DFT results

monoclinic barium arsenide BaAs$_{2}$ (Pc) was studied in r2SCAN+rVV10, where its shear elastic modulus equals 21 GPa and its elastic modulus (E) equals 53 GPa. Within r2SCAN+rVV10, Zn3BeTe4 (P-43m) is found to have a shear elastic modulus of 28 GPa and an elastic modulus (E) of 72 GPa. tetragonal ZnNa$_{2}$SiTe$_{4}$ (I$\bar{4}$2m) was studied in r2SCAN+rVV10, where its shear elastic modulus equals 11 GPa and its elastic modulus (E) equals 29 GPa. Within r²SCAN, monoclinic Co$_{2}$V$_{2}$O$_{7}$ (cobalt(II) pyrovanadate) (P2$_{1}$/c) is found to have a shear elastic modulus of 52 GPa and an elastic modulus (E) of 135 GPa. hexagonal YScO$_{3}$ (yttrium orthoscandate) (P6$_{3}$cm) was studied in r²SCAN, where its shear elastic modulus equals 76 GPa and its elastic modulus (E) equals 197 GPa. cubic lithium copper antimonide Li$_{2}$CuSb (F$\bar{4}$3m) was studied in r2SCAN+rVV10, where its shear elastic modulus equals 41 GPa and its elastic modulus (E) equals 100 GPa. Within r²SCAN, monoclinic BeSiBiP (Cc) is found to have a shear elastic modulus of 52 GPa and an elastic modulus (E) of 125 GPa. Within r²SCAN, orthorhombic Hf-Fe-Al compound HfFeAl (Cmcm) is found to have a shear elastic modulus of 91 GPa and an elastic modulus (E) of 221 GPa. MnP-type nickel monogermanide was studied in r²SCAN, where its shear elastic modulus equals 71 GPa and its elastic modulus (E) equals 184 GPa. Within r²SCAN, rhombohedral AlSe (aluminium monoselenide) (R3m) is found to have a shear elastic modulus of 14 GPa and an elastic modulus (E) of 35 GPa. rhombohedral Bi$_{4}$Te$_{2}$Se (R$\bar{3}$m) was studied in LDA, where its shear elastic modulus equals 25 GPa and its elastic modulus (E) equals 64 GPa. Within r²SCAN, tetragonal Co-Ni compound Co$_{3}$Ni$_{4}$ (I4/mmm) is found to have a shear elastic modulus of 104 GPa and an elastic modulus (E) of 271 GPa. Within r2SCAN+rVV10, monoclinic hafnium carbide Hf$_{4}$C$_{3}$ (C2/m) is found to have a shear elastic modulus of 147 GPa and an elastic modulus (E) of 354 GPa. Within r2SCAN+rVV10, hexagonal tantalum chromium silicide Ta$_{2}$Cr$_{3}$Si (P6$_{3}$/mmc) is found to have a shear elastic modulus of 149 GPa and an elastic modulus (E) of 376 GPa. Within r²SCAN, rhombohedral copper chromium fluoride CuCrF$_{6}$ (R$\bar{3}$) is found to have a shear elastic modulus of 46 GPa and an elastic modulus (E) of 108 GPa. Within r2SCAN+rVV10, Sc2Mg2Zn (I4/mmm) is found to have a shear elastic modulus of 33 GPa and an elastic modulus (E) of 82 GPa.